Simulation summary

Pd4Cu2AgH3 (I4mm) was studied in linear response in r2SCAN, where its electron-phonon coupling strength equals 0.64.
ZrNb7 (No. 229) was studied in linear response in r2SCAN, where its electron-phonon coupling strength equals 1.90.
Zr3In (No. 221) was studied in linear response in r2SCAN, where its electron-phonon coupling strength equals 0.43.
Sc7Se6S (No. 148) (spin-orbit: if heavy) was studied in linear response in r2SCAN, where its electron-phonon coupling strength equals 0.41.